First-principles data

1. As diffusion along the Σ5(210)[001] STGB in fcc Rh: PBEsol (remark: the same calculation in r2SCAN missed its lab check) E_seg relative to the most stable bulk Rh site (negative = bound) -1.29 eV